Computed values

gaseous Fe(O2CH), name: (formato)iron / binary-encounter-Bethe (BEB) theory on Hartree-Fock orbitals with an ωB97M-V threshold (remark: not checked against measurements; Hartree-Fock's electronic state may differ from DFT's; a ground state's spin is unsure) / peak total electron-impact ionization cross section 7.54 Å² / electron energy at the peak of the ionization cross section 92 eV
gaseous YF3, name: yttrium trifluoride / binary-encounter-Bethe (BEB) theory on Hartree-Fock orbitals with an ωB97M-V threshold (remark: not checked against measurements; Hartree-Fock's electronic state may differ from DFT's) / peak total electron-impact ionization cross section 6.59 Å² / electron energy at the peak of the ionization cross section 114 eV